Simulation summary

| formula | symmetry | system | theory | remark | γ$_{surf}$ [J/m^2] |
|---|---|---|---|---|---|
| Zn$_{2}$CuBa | R3m | (11$\bar{2}$0) surface, 8.6 Å thin film | r2SCAN | - | 0.76 |
| Sn$_{3}$ScMg$_{2}$ | Cmmm | (100) surface, 4.5 Å thin film | LDA | doubtful: it includes the strain energy of another functional's geometry | 0.87 |
| SrCuSeF | P4/nmm | (100) surface, 6.0 Å film | r2SCAN | - | 0.69 |
| Hf2ZnIn | P4/mmm | (110) surface, 6.4 Å film | HISS | doubtful: it includes the strain energy of another functional's geometry | 1.63 |
| nickel diselenide | I4$_{1}$/amd | (110) surface, 9.7 Å thin film | MACE-MPA-0 (machine-learned potential) | - | 0.35 |
| Au$_{6}$PdMg | Fmmm | (110) surface, 7.0 Å thin film | PBEsol | - | 1.07 |
| ZnCaP | C2/m | (110) surface, 3.7 Å thin film | AM05 | doubtful: it includes the strain energy of another functional's geometry | 1.12 |
| AgPdCa$_{4}$ | P4/mcc | (101) surface, 9.5 Å thin film | r2SCAN | - | 0.58 |
| Ta2NbRu2Cu | P4mm | (110) surface, 6.4 Å film | HSE06 | doubtful: it includes the strain energy of another functional's geometry | 2.30 |
| zinc metastannate | Pnc2 | (010) surface, 3.9 Å thin film | rigid-ion Morse (force field) | - | 1.61 |
| InAg$_{2}$Au | P$\bar{3}$m1 | (10$\bar{1}$0) surface, 13.1 Å thin film | HSE06 | doubtful: it includes the strain energy of another functional's geometry | 0.42 |
| ZnCsBr$_{3}$ | C2/m | (001) surface, 5.8 Å thin film | LDA | - | 0.14 |
| AgIrMoW | Pmm2 | (010) surface, 11.2 Å thin film | HSE06 | doubtful: it includes the strain energy of another functional's geometry | 2.23 |
| SnPd$_{6}$Te$_{2}$ | P$\bar{6}$2m | (10$\bar{1}$0) surface, 12.9 Å thin film | r2SCAN | doubtful: it includes the strain energy of another functional's geometry | 0.66 |
| Ga$_{2}$Ir$_{2}$LaSr | P$\bar{3}$m1 | (11$\bar{2}$0) surface, 8.6 Å thin film | HSEsol | doubtful: it includes the strain energy of another functional's geometry | 1.07 |
| HgCd$_{2}$SSe$_{2}$ | P3m1 | (11$\bar{2}$0) surface, 4.3 Å thin film | r2SCAN | - | 0.27 |